PBE gives La2YTi3O9 (lanthanum yttrium titanium oxide) [No. 123] a density of states within about 0.4 eV of the Fermi level of 0.431 states/eV per atom.
PBE predicts that the Fe-Co-Pt-Ni compound Fe3CoPt3Ni5 [No. 25] (biaxially strained by +3% in the (001) plane) has a density of states within about 0.4 eV of the Fermi level of 0.837 states/eV per atom, a spin polarisation near the Fermi level of -56.53 % and a largest spin moment on one atom of 3.072 μB.
r2SCAN gives Pd12Sn3Sb (palladium tin antimonide) [No. 25] (fixed Cu12Sn3Sb cell) a density of states within about 0.4 eV of the Fermi level of 0.343 states/eV per atom.
PBE predicts that NbTi5O12 (niobium titanium oxide) [No. 12] (biaxially strained by -0.8% in the (001) plane) (remark: doubtful: the average over energy may be far from the value at the Fermi level itself, and can even change the other way) has a density of states within about 0.4 eV of the Fermi level of 0.276 states/eV per atom.
PBEsol predicts that the Nb-Pt-Al compound Nb3Pt2Al7 [No. 69] (fixed Nb3Ni2Al7 cell) has a density of states within about 0.4 eV of the Fermi level of 0.677 states/eV per atom.
r2SCAN predicts that ScNbC2 (scandium niobium carbide) [No. 123] has a density of states within about 0.4 eV of the Fermi level of 0.176 states/eV per atom.
LDA predicts that W2Re2S4TeSe3 [No. 6] has a density of states within about 0.4 eV of the Fermi level of 0.393 states/eV per atom.
SCAN predicts that In6Sb5N [No. 157] (biaxially strained by -3.6% in the (0001) plane) has a density of states within about 0.4 eV of the Fermi level of 0.119 states/eV per atom.
LDA gives HgAgBrI [No. 156] (remark: doubtful) a density of states within about 0.4 eV of the Fermi level of 0.528 states/eV per atom.
r2SCAN gives Nb2SSe3 [P-6m2] (remark: doubtful) a density of states within about 0.4 eV of the Fermi level of 0.692 states/eV per atom.
TPSS predicts that ZrWMo2S8 (zirconium tungsten molybdenum sulfide) [No. 25] (remark: doubtful: the average over energy may be far from the value at the Fermi level itself, and can even change the other way) has a density of states within about 0.4 eV of the Fermi level of 0.294 states/eV per atom.
vdW-DF-C09 predicts that Ge5S4Se6 [P-3m1] (+1.2% biaxial strain in the (0001) plane) has a density of states within about 0.4 eV of the Fermi level of 0.271 states/eV per atom, an energy relative to the unstrained cell of 2.132 meV/atom and a mean in-plane stress, positive in tension of 1.223 GPa.
PBEsol gives Pt4Pb7Sb (platinum lead antimonide) [No. 146] a density of states within about 0.4 eV of the Fermi level of 0.495 states/eV per atom.
PBEsol+SOC predicts that aluminum [No. 166] has a density of states within about 0.4 eV of the Fermi level of 0.241 states/eV per atom.
PBEsol gives Ru3IrO8 (ruthenium iridium oxide) [No. 12] (+1.5% (001) biaxial strain, out-of-plane dimension fixed) a density of states within about 0.4 eV of the Fermi level of 0.567 states/eV per atom, an energy relative to the unstrained cell of 8.973 meV/atom and a mean in-plane stress, positive in tension of 9.527 GPa.
rVV10 gives Re2S2SeTe [No. 156] a density of states within about 0.4 eV of the Fermi level of 0.790 states/eV per atom, a spin polarisation near the Fermi level of 9.45 % and a largest spin moment on one atom of 0.335 μB.
PBEsol gives Hf3NbO8 (hafnium niobium oxide) [No. 221] (under 4.5 GPa pressure) (remark: doubtful: the average over energy may be far from the value at the Fermi level itself, and can even change the other way) a density of states within about 0.4 eV of the Fermi level of 0.324 states/eV per atom.
optB88-vdW predicts that Ir2CoNi5Si8 (iridium cobalt nickel silicide) [No. 6] (biaxially strained by +4.5% in the (001) plane) has a density of states within about 0.4 eV of the Fermi level of 0.351 states/eV per atom.
PBEsol predicts that Cu2SSe [P3m1] (at 20 GPa) has a density of states within about 0.4 eV of the Fermi level of 0.288 states/eV per atom.
PBEsol gives Ti2NbN3 (titanium niobium nitride) [No. 47] (+0.75% [001]/[010] shear strain) a density of states within about 0.4 eV of the Fermi level of 0.424 states/eV per atom, an energy relative to the unstrained cell of 0.251 meV/atom and a shear stress of 1.087 GPa.
PBEsol predicts that Hf2Ta3V2C7 (hafnium tantalum vanadium carbide) [No. 160] (+2.4% (0001) biaxial strain, out-of-plane dimension fixed) has a density of states within about 0.4 eV of the Fermi level of 0.356 states/eV per atom, an energy relative to the unstrained cell of 25.88 meV/atom and a mean in-plane stress, positive in tension of 15.66 GPa.
r2SCAN gives CoWP [Pnma] (+3.6% shear strain between [010] and [001]) a density of states within about 0.4 eV of the Fermi level of 0.558 states/eV per atom, an energy relative to the unstrained cell of 6.085 meV/atom and a shear stress of 4.476 GPa.
PBE predicts that Ti3C2Si [P63/mmc] has a density of states within about 0.4 eV of the Fermi level of 0.305 states/eV per atom.
PBEsol predicts that the Pt-Li-Pd compound Pt3LiPd [No. 8] (remark: doubtful) has a density of states within about 0.4 eV of the Fermi level of 1.048 states/eV per atom.
PBEsol gives bilayer strontium ruthenate [No. 139] (uniaxial [001] strain of -2.4%) a density of states within about 0.4 eV of the Fermi level of 0.427 states/eV per atom, a spin polarisation near the Fermi level of -16.98 %, a largest spin moment on one atom of 1.273 μB, an energy relative to the unstrained cell of 4.187 meV/atom and a uniaxial stress, positive in tension of -5.304 GPa.
SCAN predicts that Hf2Zr3Ti3Si8 (hafnium zirconium titanium silicide) [No. 25] (under 12 GPa pressure) has a density of states within about 0.4 eV of the Fermi level of 0.467 states/eV per atom.
r2SCAN+rVV10 gives SnGe2Sb2S6 [No. 160] a density of states within about 0.4 eV of the Fermi level of 0.145 states/eV per atom.
PBEsol gives the Au-Pd-Cu-Sn compound Au3PdCu4Sn4 [No. 38] (-2.25% [100] uniaxial strain, lateral dimensions fixed) a density of states within about 0.4 eV of the Fermi level of 0.290 states/eV per atom and a uniaxial stress, positive in tension of -4.699 GPa.
PBEsol gives pyrite-type platinum dibismuthide [No. 205] a density of states within about 0.4 eV of the Fermi level of 0.408 states/eV per atom.
PBE gives Mg2ScV [Pmmm] (spins alternating (010) planes) a density of states within about 0.4 eV of the Fermi level of 0.889 states/eV per atom, a largest spin moment on one atom of 2.505 μB and an energy relative to the ferromagnetic start of -93.11 meV per V atom.
rev-vdW-DF2 predicts that Sn11Si (tin silicide) [No. 8] has a density of states within about 0.4 eV of the Fermi level of 0.119 states/eV per atom.
GFN1-xTB (tight binding) predicts that PtSSe [No. 5] (remark: doubtful: this method may have relaxed the cell to another structure than the given one) has a density of states within about 0.4 eV of the Fermi level of 0.240 states/eV per atom and an energy relative to the P3m1 order of 61.40 meV/atom.